Calculated properties

crystal, symmetry, functional, result
TlIn₂UCl₈, "P2/m, #10", r²SCAN+rVV10, effective electron mass at 9° to the [101] direction 3.3 m_e; effective electron mass at 5° to the [101̄] direction 6.0 m_e; electron effective mass along [010] 35 m_e
C₈H₈Cl₂N₄, "P1̄, #2", r²SCAN+rVV10, elastic stiffness C11 18.1 GPa; elastic stiffness C12 6.7 GPa; elastic stiffness C13 9.6 GPa; elastic stiffness C22 33.5 GPa; elastic stiffness C23 5.9 GPa; elastic stiffness C33 23.1 GPa
AgCu₂TiS₄, "I4̄2m, #121", r2SCAN, Ag 4d electron count per atom (filled states) 9.7; Ag 4d-band center vs. EF (occupied states) -3.46 eV; Cu 3d electron count per atom (filled states) 9.6; Cu 3d-band center vs. EF (occupied states) -2.04 eV; Ti 3d electron count per atom (filled states) 2.6; Ti 3d-band center vs. EF (occupied states) -2.36 eV
La2Cu4Ge3As, P4mm, r2SCAN, average atomic basin volume of lanthanum from Bader analysis 21.5 Å3; average atomic basin volume of copper from Bader analysis 14.3 Å3; average atomic basin volume of germanium from Bader analysis 19.6 Å3; average atomic basin volume of arsenic from Bader analysis 22.1 Å3
NaHg₆In, "Cmmm, #65", r2SCAN, PDOS(EF) of mercury 5d orbitals per eV per atom of Hg 0.007; PDOS(EF) of indium 5s orbitals per eV per atom of In 0.028; PDOS(EF) of indium 5p orbitals per eV per atom of In 0.64
C2H10Br2N4OS2, P2/c, r²SCAN+rVV10, elastic stiffness C11 44.7 GPa; elastic stiffness C12 12.4 GPa; elastic stiffness C13 11.6 GPa; elastic stiffness C22 14.7 GPa; elastic stiffness C23 12.3 GPa; elastic stiffness C33 17.8 GPa
U4Tc7Si6, Im-3m, r2SCAN, on-site magnetic moment m_U 0.95 μB
Zn₂AuInS₄, "I4̄2m, #121", r²SCAN with spin–orbit coupling, spin splitting of the valence band 0.00 meV; valence-band spin-splitting strength αv 0.16 eV Å; conduction band spin-splitting energy 0.00 meV; spin-splitting coefficient α for conduction electrons 0.06 eV Å
Sr₂PtH₆, "Cmce, #64", r²SCAN shifted to the HSE06 gap, "index of refraction for a-polarized light (589 nm) 2.26; refractive index n along [010] at λ = 589 nm 5.53; n (E ∥ c, λ = 589 nm) 5.53"
Y₆C₂O₃N, "C2/m, #12", r2SCAN, formation energy per atom -2.20 eV per atom
TiNbSn2Sb2, P4mm, r2SCAN, "absorption cross section per particle volume (C_abs/V) for a small sphere immersed in water, 400 to 700 nm 6.9 μm²/μm³; absorption cross section per particle volume (C_abs/V) for a small sphere immersed in water, 700 to 1350 nm 3.2 μm²/μm³"
KNa₂Bi, "Fm3̄m, #225", r²SCAN+rVV10, shortest K–Na bond length 3.38 angstrom; shortest Na–Bi bond length 3.38 angstrom
CmIO5, C2/c, r2SCAN, shortest I–O bond length 1.81 angstrom; dNN(Cm–O) 2.27 angstrom
La₄Pd, "I4/m, #87", r2SCAN, average atomic basin volume of lanthanum from Bader analysis 33.4 Å3; average atomic basin volume of palladium from Bader analysis 31.7 Å3
Sr5Al5Sb, P-6m2, r2SCAN, real dielectric function ε1(633 nm) -1.9; imaginary part of the dielectric function at 633 nm 20
LaCoZn, "C2/m, #12", r2SCAN, average cobalt spin moment with its induced spin polarisation included 0.87 μB
MgPd6In8, R-3, r2SCAN, formation energy per atom -0.59 eV per atom
La₅Ir₂Cu, "I4/mcm, #140", r2SCAN, La 5d electron count per atom (filled states) 2.2; La 5d-band center vs. EF (occupied states) -1.98 eV; La 4f electron count per atom (filled states) 0.2; La 4f-band center vs. EF (occupied states) -1.84 eV; Ir 5d electron count per atom (filled states) 7.9; Ir 5d-band center vs. EF (occupied states) -2.73 eV
FrIn(SeO₄)₂, "P3̄, #147", r2SCAN, ab-plane effective electron mass 0.52 m_e; electron effective mass me* along the c direction 0.81 m_e
LiPd₂O₄, "Imma, #74", r2SCAN, net magnetic moment μ 0.00 μB per atom
Ba2CuSbO6, I4/mmm, r2SCAN, formation energy per atom -2.01 eV per atom
RbKZn₂BiAs, "P3m1, #156", r²SCAN+rVV10, real dielectric function ε1(633 nm) 12; imaginary part of the dielectric function at 633 nm 3.6
La₂RhPdP₂, "P6̄m2, #187", r2SCAN, interband ε2 at 3 eV 13; interband ε2 at 5 eV 8.2
Pd₇InSb₂As₂, "I4/mmm, #139", r2SCAN, bare Drude plasma energy 4.53 eV; smallest eigenvalue of the unscreened plasma frequency tensor 2.21 eV; lowest plasmon excitation energy 14.49 eV; −ε1/ε2 at 633 nm 0.61; opaque-surface solar absorptance α_sol 32 %; daylight transmittance of a 10 nm film 23 %
Li₈MnO₆, "R3̄, #148", r²SCAN+U shifted to the HSE06 gap, long-wavelength index of refraction 1.90; clamped-ion dielectric permittivity ε(∞) 3.60; n(589 nm) 1.96; optical birefringence (λ → ∞) 0.029; birefringence (λ = 589 nm) 0.034; νd 20
CaY₂AlN, "P4/mmm, #123", r2SCAN, elastic stiffness C11 171 GPa; elastic stiffness C12 51.1 GPa; elastic stiffness C13 34.7 GPa; elastic stiffness C33 150 GPa; elastic stiffness C44 63.7 GPa; elastic stiffness C66 77.3 GPa
FrAm₂F₈, "C2/m, #12", r2SCAN, worst-axis resistivity scaling figure of merit ρ0 × λ 175 ×10⁻¹⁶ Ω m²; spin polarization of the current 100 %
MnCoAl2, I4/mmm, r2SCAN, average Bader charge of Mn -0.70 e; average Bader charge of Co -2.14 e; average Bader charge of Al 1.42 e
RbTl₂CrBr₆, "R3̄, #148", HSE06, calculated smallest direct gap 2.86 eV; calculated E_gap with SO coupling 2.64 eV
ScRh₃Zn₂, "P3̄m1, #164", r2SCAN, interband ε2 at 3 eV 14; interband ε2 at 5 eV 9.1
Ca₂InRhO₆, "P2₁/c, #14", r2SCAN, O 2p electron count per atom (filled states) 5.0; occupied O 2p band center relative to the valence band maximum -2.80 eV
IrPd₂Sn₄, "R3̄m, #166", r2SCAN, principal EFG component Vzz at the Pd site -6.88 ×10²¹ V/m²; electric field gradient asymmetry η at the palladium nucleus 0.00; Pd quadrupolar coupling constant CQ (absolute value) 110 MHz; Pd NQR frequency ν_NQR (highest line) 33.0 MHz